Calculated properties

r2SCAN+rVV10 gives a free-standing (201) film of 5 cation layers cut from antipolar orthorhombic (Pbca) HfO2 (indexed on a 10.0 × 5.2 × 5.0 Å cell, bare) (remark: not checked against measurements; it may have no barrier to the lower form; only metastable) a mean bond length of O bound to 2 cations (at the face with the lower vacuum level) of 2.04 Å, a mean Bader charge of O bound to 2 cations (at the face with the lower vacuum level) of -1.31 e, a mean bond length of O bound to 3 cations (at the face with the lower vacuum level) of 2.12 Å and a mean Bader charge of O bound to 3 cations (at the face with the lower vacuum level) of -1.30 e.
r2SCAN+rVV10 gives a free-standing (001) film of 6 cation layers cut from polar orthorhombic (Pca21) Hf0.5Zr0.5O2 (polar axis c, Hf and Zr in alternate planes, in-plane lattice relaxed, with areas as cut, bare, faces named by its polarization as cut) (remark: not checked against measurements; the film left that phase as it relaxed, and what it became depends on the search) a mean bond length of O bound to 2 cations (at the polarization's positive face) of 1.98 Å, a mean Bader charge of O bound to 2 cations (at the polarization's positive face) of -1.24 e, a mean bond length of O bound to 4 cations (at the polarization's positive face) of 2.22 Å and a mean Bader charge of O bound to 4 cations (at the polarization's positive face) of -1.37 e.